Simulation summary

| Compound | Symmetry | System | experimental value | Method | Remark | Result |
|---|---|---|---|---|---|---|
| YSc₂O₄ | Cmmm, No. 65 | - | - | r2SCAN+rVV10 | - | volume per atom 12.9 Å³/atom |
| Sr₅Si₂P₆ | Pbam, No. 55 | - | - | r2SCAN | - | formation energy -1.05 eV/atom |
| Bi₂₄ZrSb₇S₄₈ (101) | P1, No. 1 | - | - | r2SCAN+rVV10 | - | E_surf 0.35 J m⁻² |
| Ir2B | P63/mmc | dilute Ni solute | - | r2SCAN | - | dilute heat of solution of Ni -0.01 eV; solution enthalpy ΔH_sol of Ni at the solid solubility limit 0.12 eV; lattice volume change per dissolved nickel atom -3.2 Å^3 |
| Ta₆₃WN₆₄ | Fmmm, No. 69 | - | - | r2SCAN | the magnetic order is undecided | magnetization M 0.01 Bohr magnetons per atom |
| NaPd₃O₄ | Pm-3n, No. 223 | - | - | r2SCAN | - | B0 187 GPa |
| Rb₂NiAs₂ | Cmcm, No. 63 | neutral v_Ni defect | - | r2SCANh | - | vacancy-induced Δμ_tot 0.00 μ_B |
| Ba2ZnSi2O7 | C2/c | - | - | an optimally tuned hybrid (PBE-based, with a spin-orbit correction) | - | calculated Eg,dir − Eg,fund (OT hybrid functional) 0.14 eV |
| La₃PbO (221) | Pm-3m, No. 221 | - | - | r2SCAN+rVV10 | - | E_surf 1.09 J m⁻² |
| SnSbTe₃ | R-3, No. 148 | elements: metals | - | r2SCAN+rVV10 | - | lowest energy change on exchanging the positions of two dissimilar atoms -0.14 eV |
| Sr₆YGa(BO₃)₆ | R-3, No. 148 | neutral v_O defect | - | r2SCANh | - | vacancy-induced Δμ_tot 0.00 μ_B |
| body-centered cubic Nb | - | - | shear modulus 37.5 GPa (bcc, polycrystal, 298 K, commercial purity), Young's modulus 103 GPa (wire) | PBEsol | - | elastic shear modulus 28 GPa; elastic modulus (E) 80 GPa |
| Nb2Cr2C3 | C2/m | (31-1) surface | - | r2SCAN+rVV10 | - | workfunction 4.18 eV |
| TiRhSi | Pnma | - | - | r2SCAN | - | elastic shear modulus 99 GPa; elastic modulus (E) 255 GPa |
| PdIn₃₁Sb₃₂ | P-43m, No. 215 | - | - | r2SCAN+rVV10 | - | B0 46 GPa |
| Ag₂₄ReP₂₃S₂₄ | P1, No. 1 | - | - | r2SCANh | - | calculated electronic band gap 1.00 eV |